Computed values

With r2SCAN meta-GGA, we obtain for Ni$_{5}$B$_{3}$ (Cmcm) a modulus of rigidity of 70 GPa and a Young's modulus of elasticity of 190 GPa.
With r2SCAN meta-GGA, we obtain for SrCaTi$_{2}$O$_{6}$ (Pmc2$_{1}$) a modulus of rigidity of 92 GPa and a Young's modulus of elasticity of 230 GPa.
Calculations on Ti$_{4}$NiC$_{2}$ (Cmcm) with r2SCAN meta-GGA yield a modulus of rigidity of 116 GPa and a Young's modulus of elasticity of 290 GPa.
With r2SCAN meta-GGA, we obtain for Na4F3 (R-3m) a modulus of rigidity of 14 GPa and a Young's modulus of elasticity of 37 GPa.
Calculations on NaSbSe$_{2}$ (R$\bar{3}$m) with r2SCAN meta-GGA yield a modulus of rigidity of 25 GPa and a Young's modulus of elasticity of 62 GPa.
With r²SCAN+U, we obtain for Gd$_{2}$Mo$_{4}$O$_{15}$ (P2$_{1}$/c) a modulus of rigidity of 26 GPa and a Young's modulus of elasticity of 66 GPa.
With r2SCAN meta-GGA, we obtain for MoAg$_{40}$Au$_{15}$ (P1) a modulus of rigidity of 31 GPa and a Young's modulus of elasticity of 86 GPa.
With r2SCAN meta-GGA, we obtain for SmMgPt (P$\bar{6}$2m) a modulus of rigidity of 24 GPa and a Young's modulus of elasticity of 66 GPa.
With r2SCAN meta-GGA, we obtain for InOsO$_{4}$ (P2$_{1}$/c) a modulus of rigidity of 85 GPa and a Young's modulus of elasticity of 225 GPa.
With r²SCAN+rVV10, we obtain for MgZn$_{3}$Te$_{4}$ (P$\bar{4}$3m) a modulus of rigidity of 21 GPa and a Young's modulus of elasticity of 54 GPa.
With r²SCAN+rVV10, we obtain for CsCeCdTe$_{3}$ (Cmcm) a modulus of rigidity of 12 GPa and a Young's modulus of elasticity of 31 GPa.
With r²SCAN+rVV10, we obtain for Cu$_{2}$MgIn$_{2}$S$_{5}$ (C222$_{1}$) a modulus of rigidity of 25 GPa and a Young's modulus of elasticity of 67 GPa.
With r2SCAN meta-GGA, we obtain for MoNi$_{3}$ (Pmmn) a modulus of rigidity of 98 GPa and a Young's modulus of elasticity of 262 GPa.
With r2SCAN meta-GGA, we obtain for SrNi$_{2}$P$_{4}$ (Fddd) a modulus of rigidity of 56 GPa and a Young's modulus of elasticity of 144 GPa.
With r²SCAN+rVV10, we obtain for MgCdSe$_{2}$ (Pmn2$_{1}$) a modulus of rigidity of 16 GPa and a Young's modulus of elasticity of 43 GPa.
Calculations on Y$_{2}$Ir$_{3}$Si$_{5}$ (Ibam) with r2SCAN meta-GGA yield a modulus of rigidity of 73 GPa and a Young's modulus of elasticity of 193 GPa.